Calculated properties

Mg3Au2Ag3 in P-62m
functional: GGA-PBEsol
resistivity ρ at 300 K: 6.9 μΩ cm

YLaCd in Cmcm, No. 63
functional: r²SCAN
resistivity ρ at 300 K: 81.5 μΩ cm

AlLaSn in I4/mmm
functional: r²SCAN
remark: doubtful
resistivity ρ at 300 K: 63.5 μΩ cm

AlGa$_2$Hf in I4/mmm, No. 139, on the lattice of TaGa2Al
functional: r²SCAN
resistivity ρ at 300 K: 9.6 μΩ cm

PdSn2 in Fm-3m
functional: GGA-PBEsol
resistivity ρ at 300 K: 11.5 μΩ cm

Al$_5$Ag in C2/m, No. 12, on the lattice of NiAl5
functional: r²SCAN
resistivity ρ at 300 K: 4.5 μΩ cm

MgScAu2 in Fm-3m
functional: GGA-PBEsol
remark: doubtful: two programs disagree under PBEsol
resistivity ρ at 300 K: 12.5 μΩ cm

Sc2NO in R-3m
functional: GGA-PBEsol
resistivity ρ at 300 K: 10.3 μΩ cm